Calculated properties

C14H12Cl2N2O2Os in C2/c
functional: r2SCAN+rVV10
electric field gradient asymmetry η at the nitrogen nucleus: 0.20
electric field gradient V_zz at Os: 36.6 ×10²¹ V/m²
electric field gradient asymmetry η at the osmium nucleus: 0.00

RbFe2Te3 in #63, Fe 2p core electrons, reference: LaFePO, in space group 129
functional: r²SCAN
BE relative to the VBM: 707.54 eV
core-level binding energy shift: 0.74 eV
final-state screening contribution to the chemical shift: 0.04 eV

Mg2MnWO6 in #146
functional: r2SCAN+U
maximum phonon gap: 33 1/cm

BaMgBiF in #129, aluminum atom occupying a magnesium lattice site, in the growth limit that most favours this defect
functional: r2SCAN+rVV10 with HSE06 band edges
formation energy with the Fermi level at midgap: 0.19 eV

KO2 in #15
functional: r2SCAN shifted to the HSE06 gap
Abbe coefficient: 5.3

LaPdAu in #63
functional: r²SCAN
electric field gradient V_zz at La: 0.68 ×10²¹ V/m²
electric field gradient asymmetry η at the lanthanum nucleus: 0.94
La NQCC (absolute value): 3.37 MHz
frequency of the uppermost La NQR line: 0.654 MHz

orthorhombic IrF6, 193Ir Mössbauer parameters
functional: r2SCAN+rVV10
Ir quadrupole splitting: 0.07 mm/s

1T-Gd2CCl2 in #164
functional: r2SCAN+rVV10
root-mean-square displacement of gadolinium perpendicular to the c axis at 298 K: 0.074 Å

AgAlSnTe4 in #82
functional: r2SCAN+rVV10
rms displacement of Te along c at 298 K: 0.125 Å
root-mean-square displacement of tellurium perpendicular to the c axis at 298 K: 0.128 Å

Zr3VPd12 in P4/mmm
functional: r2SCAN+SOC
orbital moment μ_L of V for spins parallel to the c axis: -0.023 μ_B
V orbital moment for magnetization along the a axis: -0.015 μ_B

Sc3Ir in #62, 193Ir Mössbauer parameters
functional: r²SCAN
Ir quadrupole splitting: 3.89 mm/s
electric field gradient V_zz at Ir: 21.9 ×10²¹ V/m²
electric field gradient asymmetry η at the iridium nucleus: 0.99

Rb2Fe2Br7 in #1
functional: HSE06
theoretical energy band gap: 1.58 eV

Ba2AuGa7 in #99
functional: r²SCAN
electric field gradient V_zz at Au: -7.46 ×10²¹ V/m²
electric field gradient asymmetry η at the gold nucleus: 0.00
Au NQCC (absolute value): 98.7 MHz
frequency of the uppermost Au NQR line: 49.3 MHz

MgNb3O8 in #8
functional: r2SCAN shifted to the HSE06 gap
linear absorption coefficient (direct transitions, 589 nm): 17 per μm

BaPtAu3 in #194
functional: r²SCAN
electric field gradient V_zz at Pt: -9.82 ×10²¹ V/m²
electric field gradient asymmetry η at the platinum nucleus: 0.00

HgSe in #136
functional: r2SCAN+rVV10
electric field gradient V_zz at Hg: 14.3 ×10²¹ V/m²
electric field gradient asymmetry η at the mercury nucleus: 0.32
Hg NQCC (absolute value): 134 MHz
frequency of the uppermost Hg NQR line: 67.9 MHz

Ti5Pd4Pt in #123
functional: r²SCAN
electric field gradient V_zz at Pt: -7.23 ×10²¹ V/m²
electric field gradient asymmetry η at the platinum nucleus: 0.00

Fe2Ni6Ir in #12, 193Ir Mössbauer parameters
functional: r²SCAN
Ir quadrupole splitting: 0.59 mm/s
electric field gradient V_zz at Ir: 3.30 ×10²¹ V/m²
electric field gradient asymmetry η at the iridium nucleus: 0.99

URuSi in Pnma
functional: r²SCAN
mean U Bader volume: 19.7 Å3
mean Ru Bader volume: 18.5 Å3
mean Si Bader volume: 14.8 Å3

CoRh5Ir2 in #139, 193Ir Mössbauer parameters
functional: r²SCAN
Ir quadrupole splitting: -0.05 mm/s
electric field gradient V_zz at Ir: -0.31 ×10²¹ V/m²
electric field gradient asymmetry η at the iridium nucleus: 0.44

Sr6ZrO8 in Fm-3m, V on Zr's site
functional: r2SCAN with HSE06 band edges
E_ZPL (hole capture, initial charge 0): 2.91 eV
reorganization energy for hole capture by the q = 0 defect: 1.02 eV
average phonon energy for hole capture in charge state 0: 57 meV
lower-bound estimate of the Huang–Rhys parameter S for hole trapping in charge state 0: 17.8
classical barrier for nonradiative hole capture in charge state 0: 0.87 eV
PL band maximum ħω_max for radiative capture of a VBM hole in charge state 0: 1.89 eV

CaCoZnP in #129
functional: r2SCAN+SOC
orbital moment μ_L of Co for spins parallel to the c axis: 0.004 μ_B
Co orbital moment for magnetization along the a axis: 0.003 μ_B

Hf3SnO8 in #3, tin on the hafnium site, growth environment most conducive to this defect, lattice site 1c (0.5, 0.5, 0)
functional: r2SCAN with HSE06 band edges
remark: further charges may be stable
formation energy with the Fermi level at midgap: -0.03 eV

BaCa2In6O12 in #174, hole transport
functional: HSE06+SOC
largest ratio of power factor to scattering time at 300 K: 16 ×10¹⁰ W/(m K² s)
largest ratio of power factor to scattering time at 600 K: 20 ×10¹⁰ W/(m K² s)

UNiRuPt in #47
functional: r²SCAN
electric field gradient V_zz at Pt: -17.2 ×10²¹ V/m²
electric field gradient asymmetry η at the platinum nucleus: 0.23

Ag2BiAuCl6 in P1
functional: r2SCAN+rVV10
Au NQCC (absolute value): 436 MHz
frequency of the uppermost Au NQR line: 223 MHz

La2ZnAl2 in C2/m
functional: r²SCAN
E_above_hull: 26 meV per atom
cohesion energy: 3.75 eV per atom
density of states at the Fermi energy: 0.52 per eV per atom
unenhanced Sommerfeld coefficient γ: 6.15 mJ/(mol K²)

La3IrZn in #69, 193Ir Mössbauer parameters
functional: r²SCAN
Ir quadrupole splitting: 1.05 mm/s
electric field gradient V_zz at Ir: 6.74 ×10²¹ V/m²
electric field gradient asymmetry η at the iridium nucleus: 0.23

SrScIrO6 in #149
functional: HSE06
magnitude of the largest Ir magnetic moment within atomic spheres: 0.81 μ_B
magnitude of the largest O magnetic moment within atomic spheres: 0.25 μ_B

KSn4(PO4)3 in #161, temperature: 300 K
functional: r²SCAN
intragrain lattice thermal conductivity along a for a grain size of 100 nm: 0.80 W/m·K
κ_L along b in a single 100 nm grain: 0.80 W/m·K
single-grain lattice thermal conductivity κ_l (c axis, 100 nm grain): 0.87 W/m·K

P4mm BaTiO3(210) on I-42d AgGaTe2(110)
functional: r2SCAN+rVV10 with HSE06 band edges
VBM of the film relative to the substrate: -2.32 eV
CBM of the film relative to the substrate: -0.09 eV

sulphotsumoite (Bi3Te2S), hole transport
functional: r2SCAN+SOC
remark: The undoped crystal's own electrons and holes change the coefficient by 10 μV/K or more up to 10¹⁹ per cm³ at 300 K, up to 10²⁰ at 600 K and up to 10²⁰ at 900 K, and the second set's often at heavier doping and lower temperature too. Those values hang on the gap, and on giving electrons and holes the same relaxation time. r2SCAN usually makes a gap too narrow. HSE06 gives these bands a gap of 0.04 eV
Seebeck coefficient at 600 K and a carrier concentration of 1e+18 cm⁻³: 24 uV/K